Calculated properties

Task: estimate the RPBE result for hexagonal SiC [P6<sub>3</sub>mc] (4H phase, compressed in the [0001] direction, lateral and shear stresses relaxed).
Answer: true compressive stress at 12% compression 66.7 GPa, true compressive stress at 14% compression 75.9 GPa, true compressive stress at 16% compression 82.9 GPa, true compressive stress at 18% compression 86.6 GPa, true compressive stress at 20% compression 86.8 GPa and true compressive stress at 22% compression 85.7 GPa

Task: estimate the r2SCAN result for RuAl [Pm-3m] (in compression along [111], other stresses relaxed) (remark: past the first instability in r2SCAN).
Answer: true compressive stress at 12% compression 71.3 GPa, true compressive stress at 14% compression 90.4 GPa, true compressive stress at 16% compression 111.7 GPa, true compressive stress at 18% compression 135.3 GPa, true compressive stress at 20% compression 162.2 GPa and true compressive stress at 22% compression 193.8 GPa

Task: estimate the PBEsol result for hexagonal gallium nitride (GaN) [P6<sub>3</sub>mc] (hexagonal wurtzite, compressive loading parallel to [2-1-10], cell otherwise free to deform).
Answer: true compressive stress at 0.8% compression 2.32 GPa, true compressive stress at 2% compression 5.94 GPa, true compressive stress at 4% compression 12.3 GPa, true compressive stress at 6% compression 19.2 GPa, true compressive stress at 8% compression 26.7 GPa and true compressive stress at 10% compression 34.8 GPa

Task: estimate the RPBE result for cubic Ir [Fm-3m] (under uniaxial compression along [100], all other stress components relaxed) (remark: past the first instability in r2SCAN).
Answer: true compressive stress at 10% compression 43.8 GPa, true compressive stress at 12% compression 49.3 GPa, true compressive stress at 14% compression 50.9 GPa, true compressive stress at 15% compression 49.8 GPa and true compressive stress at 16% compression 45.9 GPa

Q: What does RPBE give for tetragonal molybdenum silicide (MoSi<sub>2</sub>) [I4/mmm] (C11b phase, under uniaxial compressive stress along [100]) (remark: past the first instability in r2SCAN)?
A: The true compressive stress at 12% compression is 44.8 GPa, the true compressive stress at 14% compression is 49.9 GPa, the true compressive stress at 15% compression is 50.5 GPa, the true compressive stress at 15.5% compression is 50.4 GPa and the true compressive stress at 16% compression is 18.8 GPa.

Task: estimate the r2SCAN result for orthorhombic nickel silicide (NiSi) [Pnma] (structure type: MnP, cell edges: b < a < c, loading: [100] compression, stress state: uniaxial) (remark: not well converged with the k-mesh, so an early peak may not be real).
Answer: true compressive stress at 0.8% compression 1.55 GPa, true compressive stress at 2% compression 3.81 GPa, true compressive stress at 4% compression 7.67 GPa, true compressive stress at 6% compression 13.5 GPa, true compressive stress at 8% compression 19.3 GPa and true compressive stress at 10% compression 25.2 GPa

Q: What does RPBE give for rhombohedral lithium niobium oxide (LiNbO<sub>3</sub>) [R3c] (structure type LiNbO<sub>3</sub>, compressive load ∥ [0001], other σ<sub>ij</sub> = 0) (remark: past the first instability in r2SCAN)?
A: The true compressive stress at 18% compression is 34.9 GPa, the true compressive stress at 20% compression is 39.2 GPa, the true compressive stress at 22% compression is 43.4 GPa, the true compressive stress at 24% compression is 47.7 GPa, the true compressive stress at 26% compression is 51.5 GPa and the true compressive stress at 28% compression is 55.1 GPa.

Q: What does r2SCAN give for tetragonal tungsten silicide (WSi<sub>2</sub>) [I4/mmm] (C11b phase, under uniaxial compressive stress along [001]) (remark: past the first instability in r2SCAN)?
A: The true compressive stress at 30% compression is 469.2 GPa.

Task: estimate the PBEsol result for hexagonal Ru [P6<sub>3</sub>/mmc] (under uniaxial compression along [2-1-10], all other stress components relaxed) (remark: past the first instability in r2SCAN).
Answer: true compressive stress at 14% compression 120.0 GPa, true compressive stress at 15% compression 126.6 GPa, true compressive stress at 16% compression 127.7 GPa, true compressive stress at 16.5% compression 127.0 GPa, true compressive stress at 17% compression 120.8 GPa and true compressive stress at 18% compression 120.5 GPa

Q: What does PBEsol give for cubic cobalt silicide (CoSi<sub>2</sub>) [Fm-3m] (C1 fluorite lattice, compression ∥ [110], all other σ<sub>ij</sub> = 0) (remark: past the first instability in r2SCAN)?
A: The true compressive stress at 16% compression is 15.8 GPa, the true compressive stress at 18% compression is 18.3 GPa, the true compressive stress at 19% compression is 19.7 GPa, the true compressive stress at 20% compression is 19.2 GPa, the true compressive stress at 20.5% compression is 18.2 GPa and the true compressive stress at 21% compression is 16.3 GPa.

Task: estimate the PBEsol result for cubic Rh [Fm-3m] (under uniaxial compression along [111], all other stress components relaxed).
Answer: true compressive stress at 0.8% compression 4.25 GPa, true compressive stress at 2% compression 11.0 GPa, true compressive stress at 4% compression 23.2 GPa, true compressive stress at 6% compression 36.4 GPa, true compressive stress at 8% compression 49.7 GPa and true compressive stress at 10% compression 62.5 GPa

Q: What does RPBE give for hexagonal Si<sub>3</sub>N<sub>4</sub> [P6<sub>3</sub>/m] (β-Si<sub>3</sub>N<sub>4</sub> structure, uniaxial compression along [2-1-10], all other stress components relaxed) (remark: the structure may change to another form before the highest stress)?
A: The true compressive stress at 20% compression is 43.1 GPa, the true compressive stress at 22% compression is 45.6 GPa, the true compressive stress at 24% compression is 47.8 GPa and the true compressive stress at 26% compression is 49.5 GPa.

Q: What does RPBE give for orthorhombic titanium silicide (TiSi<sub>2</sub>) [Fddd] (C54 structure, axes b < a < c, in compression along [001], other stresses relaxed)?
A: The true compressive stress at 0.8% compression is 3.12 GPa, the true compressive stress at 2% compression is 8.06 GPa, the true compressive stress at 4% compression is 16.9 GPa, the true compressive stress at 6% compression is 26.5 GPa, the true compressive stress at 8% compression is 36.7 GPa and the true compressive stress at 10% compression is 47.7 GPa.

Task: estimate the RPBE result for cubic Al [Fm-3m] (under uniaxial compression along [110], all other stress components relaxed) (remark: past the first instability in r2SCAN).
Answer: true compressive stress at 14% compression 30.2 GPa, true compressive stress at 16% compression 39.2 GPa, true compressive stress at 18% compression 49.8 GPa, true compressive stress at 20% compression 62.2 GPa, true compressive stress at 22% compression 76.9 GPa and true compressive stress at 24% compression 92.8 GPa

Task: estimate the r2SCAN result for cubic Ta [Im-3m] (under uniaxial compression along [111], all other stress components relaxed) (remark: past the first instability in r2SCAN).
Answer: true compressive stress at 22% compression 139.2 GPa, true compressive stress at 24% compression 176.9 GPa, true compressive stress at 26% compression 223.1 GPa, true compressive stress at 28% compression 281.7 GPa and true compressive stress at 30% compression 354.2 GPa

Q: What does RPBE give for hexagonal aluminum nitride (AlN) [P6<sub>3</sub>mc] (hexagonal wurtzite, compressive loading parallel to [10-10], cell otherwise free to deform)?
A: The true compressive stress at 0.8% compression is 2.50 GPa, the true compressive stress at 2% compression is 6.24 GPa, the true compressive stress at 4% compression is 12.4 GPa, the true compressive stress at 6% compression is 18.3 GPa, the true compressive stress at 8% compression is 23.4 GPa and the true compressive stress at 10% compression is 28.1 GPa.

Q: What does r2SCAN give for TaN [P-6m2] (WC-type structure, in compression along [0001], other stresses relaxed)?
A: The true compressive stress at 0.8% compression is 6.63 GPa, the true compressive stress at 2% compression is 17.1 GPa, the true compressive stress at 4% compression is 35.8 GPa, the true compressive stress at 6% compression is 56.7 GPa, the true compressive stress at 8% compression is 79.9 GPa and the true compressive stress at 10% compression is 105.5 GPa.

Task: estimate the RPBE result for cubic indium phosphide (InP) [F-43m] (under uniaxial compression along [110], all other stress components relaxed) (remark: past the first instability in r2SCAN).
Answer: true compressive stress at 14% compression 14.6 GPa, true compressive stress at 16% compression 17.0 GPa, true compressive stress at 18% compression 18.9 GPa, true compressive stress at 18.8% compression 19.3 GPa, true compressive stress at 20% compression 18.8 GPa and true compressive stress at 22% compression 11.8 GPa

Q: What does PBEsol give for GaAs [F-43m] (in compression along [111], other stresses relaxed)?
A: The true compressive stress at 12% compression is 15.1 GPa, the true compressive stress at 14% compression is 17.2 GPa, the true compressive stress at 16% compression is 18.7 GPa and the true compressive stress at 18% compression is 19.5 GPa.

Task: estimate the PBEsol result for cubic titanium nitride (TiN) [Fm-3m] (under uniaxial compression along [100], all other stress components relaxed).
Answer: true compressive stress at 0.8% compression 5.14 GPa, true compressive stress at 2% compression 13.6 GPa, true compressive stress at 4% compression 30.1 GPa, true compressive stress at 6% compression 50.7 GPa, true compressive stress at 8% compression 75.7 GPa and true compressive stress at 10% compression 105.3 GPa

Q: What does r2SCAN give for cubic Ni-Al compound NiAl [Pm-3m] (under uniaxial compression along [100], all other stress components relaxed) (remark: past the first instability in r2SCAN)?
A: The true compressive stress at 12% compression is 29.3 GPa, the true compressive stress at 14% compression is 40.4 GPa, the true compressive stress at 16% compression is 54.0 GPa, the true compressive stress at 18% compression is 70.1 GPa, the true compressive stress at 20% compression is 89.7 GPa and the true compressive stress at 22% compression is 111.5 GPa.

Task: estimate the RPBE result for Mo [Im-3m] (in compression along [100], other stresses relaxed).
Answer: true compressive stress at 10.7% compression 36.7 GPa, true compressive stress at 12% compression 35.7 GPa and true compressive stress at 14% compression 30.3 GPa

Q: What does PBEsol give for cubic C [Fd-3m] (under uniaxial compression along [110], all other stress components relaxed)?
A: The true compressive stress at 12% compression is 199.6 GPa, the true compressive stress at 14% compression is 247.0 GPa, the true compressive stress at 16% compression is 299.6 GPa, the true compressive stress at 18% compression is 355.7 GPa, the true compressive stress at 20% compression is 408.7 GPa and the true compressive stress at 22% compression is 438.8 GPa.